Formula  System  Functional  Result
transition state in the aqueous cleavage of the Si-H bond of SiH2(SiH3)-H (a cluster model of silicon) by water (helped by H3PO4)  3 further explicit waters, etchant at 1 mol/L, direct path with no adduct; at this point: Si-O forms, Si-H breaks and 3 H transfers  B3LYP-D4/C-PCM  Si-H distance (bond to the leaving group) 1.735 Å; magnitude of the imaginary frequency 789 cm-1; Si-O distance (forming bond) 1.946 Å; angle between the forming bond and the bond to the leaving group 176 degrees
intermediate in the aqueous oxidation of the Si-H bond of SiH2(OH)-H by H2O2  3 further explicit waters, etchant at 1 mol/L, multistep oxidation; at this point: adduct  B3LYP-D4/C-PCM  Si-H distance (bond to the leaving group) 1.494 Å
the second transition state in the aqueous cleavage of the Si-H bond of Si(SiH3)2F-H (a cluster model of silicon) by OH⁻ with N(CH3)4⁺  3 further explicit waters, etchant at 1 mol/L, its parts already together, associative path; at this point: Si-H breaks and 2 H transfers  B3LYP-D4/C-PCM  Si-H distance (bond to the leaving group) 2.095 Å; magnitude of the imaginary frequency 879 cm-1
the gas-phase ligand exchange SiH3I + BH3 → SiH4 + BH2I  -  ωB97X-D3(BJ)  Si-H distance (new bond in the first product) 1.48 Å; Si-H Mayer bond order (new bond in the first product) 0.96; Hirshfeld charge on the Si in the first product 0.29 e; B-I distance (new bond in the second product) 2.10 Å; B-I Mayer bond order (new bond in the second product) 1.36; Hirshfeld charge on the B in the second product 0.12 e
third transition state in the aqueous cleavage of the Si-H bond of Si(SiH3)F2-H (a cluster model of silicon) by acid hydrolysis with H3O⁺  3 further explicit waters, etchant at 1 mol/L, associative path; at this point: Si-H breaks and H transfer  B3LYP-D4/C-PCM  Si-H distance (bond to the leaving group) 1.695 Å; magnitude of the imaginary frequency 868 cm-1
the intermediate in the aqueous cleavage of the Si-H bond of Si(SiH3)3-H (a cluster model of silicon) by OH⁻  no further explicit waters, etchant at 1 mol/L, associative path; at this point: adduct  B3LYP-D4/C-PCM  Si-H distance (bond to the leaving group) 1.487 Å; Si-O distance (new bond) 1.750 Å; angle between the new bond and the bond to the leaving group 94 degrees
third transition state in the aqueous cleavage of the Si-H bond of SiF3-H by HF2⁻ with NH4⁺  3 further explicit waters, etchant at 1 mol/L, its parts already together, associative path; at this point: Si-O breaks and H transfer  B3LYP-D4/C-PCM  Si-H distance (bond to the leaving group) 1.468 Å; magnitude of the imaginary frequency 72 cm-1
the transition state of the gas-phase ligand exchange SiH(N(CH3)2)3 + Zn(C2H5)2 → Si(CH2CH3)(N(CH3)2)3 + ZnH(C2H5)  singlet path  ωB97X-D3(BJ)  Si-H distance (breaking bond) 1.56 Å; Si-H Mayer bond order (breaking bond) 0.68; Zn-C distance (breaking bond) 2.23 Å; Zn-C Mayer bond order (breaking bond) 0.36; Si-C distance (forming bond) 2.27 Å; Si-C Mayer bond order (forming bond) 0.67